DFT results

CrSn3(PO4)6 (#146) by r2SCAN → average Cr Bader charge 2.35 e, average Sn Bader charge 2.80 e, average P Bader charge 3.91 e, average O Bader charge -1.43 e
Ca3PdSn3Bi2 (P-62m) by r²SCAN+rVV10 → average Ca Bader charge 1.39 e, average Pd Bader charge -0.97 e, average Sn Bader charge -0.28 e, average Bi Bader charge -1.19 e
NbS2I2 (#12) by r²SCAN+rVV10 → average Nb Bader charge 1.61 e, average S Bader charge -0.37 e, average I Bader charge -0.44 e
Co19Si8B4 (#5) by r2SCAN → average Co Bader charge -0.14 e, average Si Bader charge 0.47 e, average B Bader charge -0.29 e
Hf2AlC (#166) by r2SCAN → average Hf Bader charge 1.59 e, average Al Bader charge -0.94 e, average C Bader charge -2.23 e
Ca2Mg3Au2In (#8) by r2SCAN → average Ca Bader charge 1.36 e, average Mg Bader charge 1.13 e, average Au Bader charge -2.69 e, average In Bader charge -0.73 e
Ca4MgNb3N8 (#166) by r2SCAN → average Ca Bader charge 1.40 e, average Mg Bader charge 1.72 e, average Nb Bader charge 2.33 e, average N Bader charge -1.79 e
YZr2Ga9 (P4/mmm) by r2SCAN → average Y Bader charge 1.46 e, average Zr Bader charge 1.30 e, average Ga Bader charge -0.45 e
Tl2ThI4Cl2 (#12) by r²SCAN+rVV10 → average Tl Bader charge 0.70 e, average Th Bader charge 2.37 e, average I Bader charge -0.59 e, average Cl Bader charge -0.70 e
CsLaZnTe3 (Cmcm) by r²SCAN+rVV10 → average Cs Bader charge 0.79 e, average La Bader charge 1.75 e, average Zn Bader charge 0.52 e, average Te Bader charge -1.02 e
ScZrIrCu (F-43m) by r2SCAN → average Sc Bader charge 1.59 e, average Zr Bader charge 1.58 e, average Ir Bader charge -2.36 e, average Cu Bader charge -0.82 e
Sr2Ir4ZnGe3 (#115) by r2SCAN → average Sr Bader charge 1.41 e, average Ir Bader charge -1.02 e, average Zn Bader charge 0.39 e, average Ge Bader charge 0.30 e
Sr2Mg4Sn3Bi (P-4m2) by r2SCAN → average Sr Bader charge 1.41 e, average Mg Bader charge 1.46 e, average Sn Bader charge -2.40 e, average Bi Bader charge -1.46 e
Zr10C9 (#15) by r2SCAN → average Zr Bader charge 1.86 e, average C Bader charge -2.07 e
SmCo2Ge2 (#139) by r2SCAN → average Sm Bader charge 1.58 e, average Co Bader charge -0.26 e, average Ge Bader charge -0.54 e
RbNa2Tl3Cl6 (#12) by r²SCAN+rVV10 → average Rb Bader charge 0.84 e, average Na Bader charge 0.89 e, average Tl Bader charge 0.71 e, average Cl Bader charge -0.79 e
Tl3Mg2UTe6 (#12) by r²SCAN+rVV10 → average Tl Bader charge 0.47 e, average Mg Bader charge 1.64 e, average U Bader charge 1.75 e, average Te Bader charge -1.07 e
Ta2Nb4Ga3C3 (#15) by r2SCAN → average Ta Bader charge 1.36 e, average Nb Bader charge 1.27 e, average Ga Bader charge -0.68 e, average C Bader charge -1.92 e
C17H14AgClN2O5 (#11) by r²SCAN+rVV10 → average Ag Bader charge 0.62 e, average C Bader charge 0.16 e, average O Bader charge -1.08 e, average N Bader charge -1.30 e, average H Bader charge 0.10 e, average Cl Bader charge 3.28 e
Pd5Si3 (#15) by r2SCAN → average Pd Bader charge -0.42 e, average Si Bader charge 0.70 e
Ba3CdTe2O9 (P-3m1) by r2SCAN → average Ba Bader charge 1.62 e, average Cd Bader charge 1.37 e, average Te Bader charge 2.78 e, average O Bader charge -1.31 e
Hf4IrAg (#123) by r2SCAN → average Hf Bader charge 0.76 e, average Ir Bader charge -1.91 e, average Ag Bader charge -1.15 e
BaCaGaF7 (#13) by r2SCAN → average Ba Bader charge 1.76 e, average Ca Bader charge 1.70 e, average Ga Bader charge 2.18 e, average F Bader charge -0.81 e
Cs5Au2Po (#140) by r2SCAN → average Cs Bader charge 0.67 e, average Au Bader charge -0.95 e, average Po Bader charge -1.47 e